DFT results

unsupported (001) nanosheet comprising 6 cationic layers of t-Hf0.5Zr0.5O2 (P42/nmc), orientation referred to a 3.6 Å × 3.6 Å × 5.2 Å cell, cation planes alternately Hf and Zr, 1 surface O per 26 Å² on each face replaced with 2 Cl apiece by PBEsol on r2SCAN+rVV10 geometries (remark: not checked against measurements; the bare film is only metastable; it may have no barrier to the lower form; only metastable) -> reaction energy relative to the bare film per O replaced by 2 Cl, consuming HCl and releasing H2O (negative if favorable) -0.376 eV